First-principles data

We ran PBEsol ΔSCF on r2SCAN+rVV10 geometries on a C atom (bonded to 3 H and N; one of 4 alike) of intact adsorbed Hf(NEtMe)4 on clean MgO(100) (areal coverage of 0.71 per square nanometer) (remark: its lab check passed, but had no case like this) and found that its core-level C 1s binding energy (from the vacuum level of the adsorbate-free surface, calibrated to one measured line) is 289.87 eV.
We ran r2SCAN+rVV10 on O-deficient, N-doped monoclinic HfO₂ (P21/c), 3.12% of anion sites holding N and 1.56% of O sites empty for charge neutrality (epitaxially constrained to the polar phase's 0% biaxially strained (001) plane, in its own most stable orientation, Hf₃₂O₆₁N₂ cell) and found that its volume per cation site is 34.12 Å³ and its mean in-plane stress (positive if tensile) is -1.0 GPa.
When an O atom (in C6H14O3V; bonded to V; accepting an H bond from O) of the adsorbed product of the step O-H* + VO(OiPr)3 → O-VO(OiPr)2* + iPrOH on hydroxylated α-Al₂O₃(0001) slab carrying 15.3 bridging OH groups per square nanometer of surface (areal coverage of 0.73 per square nanometer) is calculated with r2SCAN+rVV10 (remark: the product may have lower forms), the bond length O-V is 1.60 Å, the hydrogen-bond length from H to its acceptor (accepted from O) is 1.94 Å and the height above the adsorbate-free surface's top heavy atom is 2.5 Å.
We ran DFT (r2SCAN) on an O atom (bonded to 1 In and 2 Ga; 2.99 Å from the defect) at an O vacancy (charge 0; the missing O was bonded to 1 In, 1 Ga and 1 Zn; nearest metals Ga at 1.5 Å, In at 1.6 Å, Zn at 2.2 Å, Ga at 3.3 Å and Ga at 3.6 Å) in amorphous In-Ga-Zn oxide (In:Ga:Zn = 1:4:1) (remark: not checked against measurements; a learned potential made the glass; with the core hole its sign may differ) and found that its initial-state O 1s binding-energy shift (relative to its element's mean in the defect-free film) is 0.32 eV and its initial-state O 1s binding-energy shift (relative to the same atom without the defect) is 0.13 eV.
When an Al atom (bonded to 4 O at 1.73 to 1.79 Å; 2.3 Å from the defect's centre; 3.4 Å into the amorphous Al2O3 from the interface) at an O vacancy with added H (charge +3; 3.4 Å into the amorphous Al2O3 from the interface) in a stack of amorphous Al₂O₃/amorphous InGaZnO₄ heterostructure is calculated with hybrid DFT (HSE06) (remark: one small model of the interface; includes a wider rearrangement of the stack; atoms move off their sites; the passivant doesn't stay bonded at the defect), the intrinsic-atomic-orbital (IAO) charge of Al (ground state) is 1.34 e.
We ran r2SCAN on r2SCAN+rVV10 geometries on a vacuum-separated ZrO₂ (011) slab containing 8 cation planes and constructed from the non-centrosymmetric orthorhombic structure (space group Pca2_1) ([001] polar axis, oxygen replaced with nitrogen on the positive face and with fluorine on the negative, 1 per face per 38 Å² cell) (remark: not checked against measurements; the bare film is only metastable) and found that its energy change from the bare film (per pair of charges put on the faces, taking up HF and NH3 and giving off H2O, negative if favorable) is 0.047 eV.
When NH on Al/Co-terminated CoAl(110) at an initial Al adatom coverage of 14.3 × 10¹⁴ cm⁻² (slab area 0.91 × 10⁻¹⁴ cm² per cell) is calculated with r2SCAN+rVV10//rev-vdW-DF2 (remark: the same calculation in rev-vdW-DF2 missed its lab check on clean surfaces; the slab's lower magnetic state isn't used), the formation energy (against NH3(g) and H2(g)) is -1.30 eV and the change in adsorption energy from the clean surface (positive if weaker) is -0.77 eV.
We ran rev-vdW-DF2 on Mg substituting for one Ti atom at a depth of 5.1 Å in Si/Ti-terminated Ti₅Si₃(0001) and found that its height of Mg above the clean surface's top atoms is -5.09 Å, its displacement of Mg from the lattice site is 0.10 Å, its distance from Mg to the nearest Si is 2.61 Å, its distance from Mg to the nearest Ti is 3.11 Å, its Bader charge of Mg is 1.43 e and its largest displacement of a host atom is 0.17 Å.
When an O atom (bonded to C and Si; one of 2 alike) of intact adsorbed Si(OEt)4 on F-terminated m-HfO₂(1̄11) (18.3 F nm⁻²) (areal coverage of 0.76 per square nanometer) is calculated with PBEsol ΔSCF on r2SCAN+rVV10 geometries (remark: not checked against measurements; the surface is metastable, as it has a lower form; a bond of the surface opens), the core-level O 1s binding-energy shift (relative to O bonded to C and Si in gaseous Si(OEt)4) is 1.55 eV.
We ran r2SCAN+rVV10 on zincblende Al₀.₆₇Sc₀.₃₃N with 8.33% of the anion sites occupied by As (relaxed lattice parameters and positions (zero stress), one Al₃₂Sc₁₆N₄₄As₄ SQS, no configurational averaging) (remark: not checked against measurements) and found that its lattice constant a is 4.623 Å.
We ran DFT (r2SCAN) on the recoil ejection of H from the surface of α-quartz SiO₂(0001), initially bare and closed by siloxane bridges, with 7.0 HCl per nm² added (kick along the outward normal to the H atom and not to its ligands, which has 1 H-Cl bond to the surface or its ligands and lies 0.05 Å below the highest atom, 1.44 nm² cell at 0 K) (remark: not checked against measurements) and found that its frozen-atom removal energy (to take neutral H far away with every atom frozen) is 4.56 eV.
When an O atom (neighbours Ga at 1.86 Å (which has 3 O), In at 2.06 Å (5 O), In at 2.11 Å (5 O); 2.39 Å from the defect) at an O vacancy (charge 0; the missing O was bonded to 2 In and 1 Ga; nearest metals Ga at 1.6 Å, In at 1.9 Å, In at 2.6 Å, Ga at 3.1 Å and In at 3.6 Å) in amorphous indium gallium oxide with an atomic In:Ga ratio of 2:1 is calculated with r2SCAN with a full core hole (remark: such values missed their lab check; a learned potential made the glass), the shift of the onset of the O K-edge absorption (relative to the same atom without the defect) is -0.45 eV and the shift of the centroid of the O K-edge absorption (relative to the same atom without the defect) is -0.11 eV.
When interstitial Si complexed with a substitutional Au dopant in diamond cubic silicon (spin magnetic moments of 0 and 1 μB in charge states +1 and 0, respectively) is calculated with HISS (remark: it has rearranged away from the named sites; one charge is never the lowest (negative U); one vibration describes it poorly; from an extrapolated curve; such values missed their lab check), the Huang Rhys factor (charge 0, from the geometry of charge +1) is 21.
We ran RPBE ΔSCF on r2SCAN+rVV10 geometries on an I atom (bonded to Ti, and to Ir of the surface) of intact adsorbed TiI4 on adsorbate-free Ir (111) facet (areal coverage of 0.98 per square nanometer) (remark: not checked against measurements; partly dissociated, with a bond stretched by over 18%; at best metastable, as a reacted form is lower) and found that its core-level I 3d5/2 binding-energy shift (relative to I bonded to Ti in gaseous titanium tetraiodide, after adding the adsorbate-free surface's work function) is -1.21 eV.
We ran LAK on r2SCAN geometries on a Ga atom (neighbours O at 1.82, 1.85, 1.85 and 1.92 Å; nearest metal In at 3.01 Å; 4.56 Å from the defect) at an O vacancy with one H 2.4 Å away (charge 0; as H on metal; the missing O was bonded to 2 In, 1 Ga and 1 Zn; the metals nearest to the vacant site are In at 2.0 Å, In at 2.1 Å, Ga at 2.2 Å, Zn at 2.5 Å and Zn at 3.6 Å) in amorphous In-Ga-Zn-O (In:Ga:Zn = 1:3:2) (remark: a learned potential made the glass; this form is never the stable one in HSE06) and found that its net s spin on the atom (in its PAW sphere) is 0.007 electrons, its net p spin on the atom (in its PAW sphere) is 0.008 electrons and its net d spin on the atom (in its PAW sphere) is 0.001 electrons.
We ran HSE06 on r2SCAN geometries on an O atom (bonded to 4 Zn; 3.78 Å from the defect) at interstitial H (charge -1; as a hydroxyl; nearest metals Zn at 2.5 Å, In at 2.5 Å, Zn at 2.6 Å, In at 2.7 Å and Zn at 2.7 Å) in amorphous indium zinc oxide with an atomic In:Zn ratio of 1:3 (remark: such values missed their lab check; a learned potential made the glass; it may ionize in a larger cell; metals trap two of the electrons, and in HSE06 such forms are almost never as stable as charge +1) and found that its quadrupole coupling C_Q of ¹⁷O is -1.92 MHz.
When Sn migration by the vacancy mechanism in IrO2 in P42/mnm (on Ir's site, paired with a vacancy of Ir) is calculated with RPBE on r2SCAN geometries (remark: not checked against measurements; a structure wasn't relaxed in its final electronic state), the solute-vacancy binding energy (positive if they attract) is 0.02 eV.
We ran HSE06 on r2SCAN geometries on a Ga atom (bonded to 5 O; 3.90 Å from the defect) at an O vacancy holding two H (charge 0; as two H on metals; the missing O was bonded to 2 Ga and 1 Zn; nearest metals Ga at 1.7 Å, Ga at 1.9 Å, Zn at 2.0 Å, Zn at 3.0 Å and Ga at 3.1 Å) in amorphous gallium zinc oxide with an atomic Ga:Zn ratio of 2:1 (remark: such values missed their lab check; a learned potential made the glass) and found that its quadrupole coupling C_Q of ⁷¹Ga is -14.3 MHz.
When Ru incorporated on the Ta sublattice in tantalum nitride (TaN) in P6̄2m, #189 (lowest-energy inequivalent site) is calculated with RPBE on r2SCAN geometries (remark: not checked against measurements; may not be converged with the cell's size), the solution energy (against bulk Ru and bulk Ta) is 3.06 eV.
When an O atom (bonded to 3 In and 1 Zn; 2.35 Å from the defect) at an O vacancy (charge +2; the missing O was bonded to 3 In and 1 Zn; nearest metals Zn at 2.1 Å, In at 2.4 Å, In at 2.5 Å, In at 3.0 Å and Zn at 3.7 Å) in amorphous In-Zn oxide (In:Zn = 2:1) is calculated with DFT (r2SCAN) (remark: not checked against measurements; a learned potential made the glass; includes a lasting rearrangement of the glass; without the cell's charged background, about 0.2 eV higher per unit of positive charge; with the core hole its sign may differ), the initial-state O 1s binding-energy shift (relative to its element's mean in the defect-free film) is 0.78 eV and the initial-state O 1s binding-energy shift (relative to the same atom without the defect) is 0.45 eV.
We ran DFT (PBEsol) on a single Zr adatom at a close-packed step of Rh(100) and found that its energy at the step's foot relative to the terrace is -0.526 eV.
We ran r2SCAN+rVV10 on perovskite KNbO3 ((111) film at -2% biaxial strain, space group R3m) (remark: not checked against measurements) and found that its mean bond length of K is 2.801 Å, its shortest bond of K is 2.762 Å, its effective coordination number of K is 11.8, its largest displacement of K from its ideal site is 0.09 Å, its mean bond length of Nb is 1.964 Å and its shortest bond of Nb is 1.898 Å.
We ran r2SCAN+rVV10//rev-vdW-DF2 on Cu(dmap)2 adsorbed on Al-terminated θ-CuAl2(001) precovered with 1.6 dmap per nm² (1.83 nm² cell, dmap: 1-dimethylamino-2-propoxide) (remark: the same calculation in rev-vdW-DF2 missed its lab check on clean surfaces; the layer rearranges into a higher form than its reference, and a lower one may exist; a bond is so stretched that an adsorbate may be little more than its pieces; the clean surface was searched harder than the layer; it binds differently on the clean surface) and found that its change in adsorption energy from the clean surface (positive if weaker) is 1.88 eV.
We ran optB88-vdW on rev-vdW-DF2 geometries on an ordered monolayer of the sulfonic acid C6H6O3S (R-SO3H → RSO3* + ½ H2, R = phenyl) on Co(0001) (clean surface) (molecular coverage 4.76 nm⁻², 2 per periodic cell) (remark: not checked against measurements) and found that its reaction energy per molecule (from the uncoated surface and the gas, negative if favourable) is -1.88 eV.
We ran PBE0-D3(BJ)//ωB97X-D3(BJ) on the gas-phase abstraction pathway from IrCl(CO)₃ + SiCl₃ to Ir(CO)₃ + SiCl₄ (remark: the same calculation in ωB97M-V missed its lab check on activation energies; strong spin-orbit coupling is left out) and found that its activation enthalpy at 298 K (from separated reactants, doublet path) is -58.5 kJ/mol.
We ran HISS on an O vacancy near the interface of orthorhombic Hf₀.₅Zr₀.₅O₂(100) on amorphous Al₂O₃ (3.3 Å into orthorhombic Hf₀.₅Zr₀.₅O₂ from interface 1, site bonded to 1 Hf + 2 Zr) (remark: one site in one model; the same calculation in HSE06 missed its lab check) and found that its transition level above valence band of orthorhombic Hf0.5Zr0.5O2 (+2/+1) is 4.43 eV, its transition level above valence band of orthorhombic Hf0.5Zr0.5O2 (+1/0) is 4.96 eV and its transition level above valence band of orthorhombic Hf0.5Zr0.5O2 (0/-2) is 5.94 eV.
We ran LC-ωPBE-D3(BJ)/SMD//B3LYP-D4 on the aqueous reaction SiF3(SiF3) + H2O2 → SiF3(OSiF3) + H2O (undissociated molecules at 1 mol/L in pure water, no explicit solvent) (remark: checked against only a few measurements) and found that its Gibbs energy of reaction at 25 °C is -570.4 kJ/mol.
When the Ta–Hg pair (neutral atoms, isolated) (unrestricted formalism, lowest electronic state obtained) is calculated with scalar-relativistic Hartree-Fock (remark: unlike r2SCAN's), the net number of unpaired spins (0.7 Å apart) is 5 and the net number of unpaired spins (2.8 Å apart) is 5.
When O-site C with added H close to the a-HfO₂/a-InGaZnO₄ interface (6.7 Å into the a-InGaZnO₄ from interface 1) is calculated with HISS (remark: one site in one model; a metastable level in HSE06; the glass itself may hold the carrier; the passivant doesn't stay bonded at the defect; includes a wider rearrangement of the stack; the same calculation in HSE06 missed its lab check), the transition level above valence band of amorphous InGaZnO4 (+2/+1) is 3.09 eV and the transition level above valence band of amorphous InGaZnO4 (+1/0) is 2.85 eV.
When diffusion of the pair of substitutional Zn and a vacancy on Ru sites along the Σ5 (310)[001] symmetric tilt grain boundary in CsCl-type RuAl is calculated with DFT (r2SCAN) (remark: not checked against measurements; a path might leave an antisite behind), the migration barrier (along [1-30]) is 4.43 eV, the migration barrier in the easiest direction minus the bulk's is -0.52 eV and the migration barrier in the easiest direction minus the bulk's, plus the segregation energy is -1.89 eV.
When an added Sb atom (bonded to 1 O at 2.02 Å and 2 Si at 2.61 to 2.62 Å; 0.1 Å into the Si from the interface) at a Si dangling bond (backed by two Si and one O) with Sb in place of the Si (charge 0; 0.1 Å into the Si from the interface) in a stack of HfO₂ on (001) silicon is calculated with r2SCAN ΔSCF on HSE06 geometries (remark: atoms' shifts narrowly missed their lab check; one small model of the interface), the difference of the Sb 3d binding energy from that of gaseous SbH3 (the solid's counted from the valence band maximum of Si, and the gas's from the vacuum level) is -6.95 eV.
We ran DD-PBE0 on HSE06 geometries on C incorporated on the B sublattice complexed with C incorporated on the B sublattice in zincblende boron nitride (charge +1, spin 1/2, about Cs symmetry, nucleus: B with 4 N at 1.55 to 1.57 Å, 2.34 Å from the atom with the most spin) and found that its isotropic ¹¹B hyperfine coupling a is 22.3 MHz, its axial ¹¹B hyperfine coupling b (A∥ = a + 2b) is 1.80 MHz, its quadrupole coupling eQVzz/h of ¹¹B is 0.34 MHz and its net spin on the atom (in its Voronoi cell) is 0.022 electrons.